demicheleite-(I) (BiSI) [Pnma]; r2SCAN shifted to the HSE06 gap with spin–orbit coupling; refractive index along the a axis at 589 nm 3.46; refractive index along the b axis at 589 nm 4.36; index of refraction along c at a wavelength of 589 nm 3.99
BaSnS2 [P2_1/m]; r2SCAN+rVV10 shifted to the HSE06 gap; refractive index at 589 nm for light polarized almost perpendicular to the bc plane 2.59; 589 nm refractive index for polarization 4° off the c-axis 3.09; refractive index along the b axis at 589 nm 3.14
Ba3Pa2As2O5 [I4/mmm]; r2SCAN shifted to the HSE06 gap with spin–orbit coupling; ordinary-ray index of refraction at a wavelength of 589 nm 2.74; index of refraction along c at a wavelength of 589 nm 3.14
PdS2O6F2 [P-3]; r2SCAN+rVV10 shifted to the HSE06 gap; ordinary-ray index of refraction at a wavelength of 589 nm 1.69; index of refraction along c at a wavelength of 589 nm 1.60
CsHg(NO3)Cl2 [P63/mmc]; r2SCAN shifted to the HSE06 gap; ordinary-ray index of refraction at a wavelength of 589 nm 1.70; index of refraction along c at a wavelength of 589 nm 1.76
Sc2H2BrCl3 [P3m1]; r2SCAN+rVV10 shifted to the HSE06 gap; ordinary-ray index of refraction at a wavelength of 589 nm 2.29; index of refraction along c at a wavelength of 589 nm 2.10
Eu2YTaO6 [P21/c]; r2SCAN shifted to the HSE06 gap; RI (589 nm, ⊥ bc plane) 2.63; index of refraction along c at a wavelength of 589 nm 2.79; refractive index along the b axis at 589 nm 2.85
CaBi2SnO6 [R3]; r2SCAN shifted to the HSE06 gap; ordinary-ray index of refraction at a wavelength of 589 nm 2.30; index of refraction along c at a wavelength of 589 nm 2.25
La4Ti3O12 [P-1]; r2SCAN shifted to the HSE06 gap; 589 nm refractive index for polarization 57° off the c-axis 2.06; refractive index at 589 nm in a direction 21° from the a axis 2.12; n(589 nm) at 37° from the b axis 2.13
Rb2KH3 [Immm]; r2SCAN+rVV10 shifted to the HSE06 gap; refractive index along the a axis at 589 nm 1.65; refractive index along the b axis at 589 nm 1.66; index of refraction along c at a wavelength of 589 nm 1.65
NaLi2RuF6 [R3]; r2SCAN shifted to the HSE06 gap; ordinary-ray index of refraction at a wavelength of 589 nm 1.53; index of refraction along c at a wavelength of 589 nm 1.51
Sr3Al2As4 [Pnnm]; r2SCAN+rVV10 shifted to the HSE06 gap; refractive index along the a axis at 589 nm 3.08; refractive index along the b axis at 589 nm 3.25; index of refraction along c at a wavelength of 589 nm 3.36
AgCrSnSe4 [Imma]; r2SCAN shifted to the HSE06 gap; refractive index along the a axis at 589 nm 3.80; refractive index along the b axis at 589 nm 3.70; index of refraction along c at a wavelength of 589 nm 3.83
CuFeI2Cl2 [C2]; r2SCAN+U+rVV10 shifted to the HSE06 gap; refractive index at 589 nm in a direction 24° from the a axis 2.74; n(589 nm) at 39° from the b axis 3.09; 589 nm refractive index for polarization 44° off the c-axis 3.45
FrRuF6 [R-3m]; r2SCAN shifted to the HSE06 gap; ordinary-ray index of refraction at a wavelength of 589 nm 1.64; index of refraction along c at a wavelength of 589 nm 1.65
Sm3FeAlS7 [P63]; r2SCAN shifted to the HSE06 gap; ordinary-ray index of refraction at a wavelength of 589 nm 2.47; index of refraction along c at a wavelength of 589 nm 2.51
P [C2/m]; r2SCAN+rVV10 shifted to the HSE06 gap; 589 nm refractive index for polarization 32° off the c-axis 2.60; refractive index at 589 nm in a direction 32° from the a axis 2.62; refractive index along the b axis at 589 nm 2.67 [expt.: P (phase not stated): refractive index 2.72 (at 589 nm, in the basal plane, uniaxial form)]
FeTiO3 [P1]; r2SCAN+U shifted to the HSE06 gap; refractive index at 589 nm normal to the ab plane 2.37; n(589 nm) at 33° from the b axis 2.52; refractive index at 589 nm in a direction 3° from the a axis 2.53
AgGe2O2(AsO4) [C2/c]; r2SCAN shifted to the HSE06 gap; refractive index at 589 nm in a direction 24° from the a axis 1.91; refractive index along the b axis at 589 nm 1.94; 589 nm refractive index for polarization 39° off the c-axis 2.03
LaAmCl6 [P-6]; r2SCAN+rVV10 shifted to the HSE06 gap; ordinary-ray index of refraction at a wavelength of 589 nm 1.90; index of refraction along c at a wavelength of 589 nm 2.01
Sr5Bi2O2 [P4/mmm]; r2SCAN+rVV10 shifted to the HSE06 gap; ordinary-ray index of refraction at a wavelength of 589 nm 3.20; index of refraction along c at a wavelength of 589 nm 3.13
AlVWO6 [P-31c]; r2SCAN+U shifted to the HSE06 gap; ordinary-ray index of refraction at a wavelength of 589 nm 2.37; index of refraction along c at a wavelength of 589 nm 2.31
Lu6Si4O17 [P2/c]; r2SCAN shifted to the HSE06 gap; refractive index at 589 nm for light polarized almost perpendicular to the bc plane 1.78; refractive index along the b axis at 589 nm 1.79; 589 nm refractive index for polarization 10° off the c-axis 1.80
Ag2HgCl4 [I-42m]; r2SCAN+rVV10 shifted to the HSE06 gap; ordinary-ray index of refraction at a wavelength of 589 nm 2.01; index of refraction along c at a wavelength of 589 nm 2.06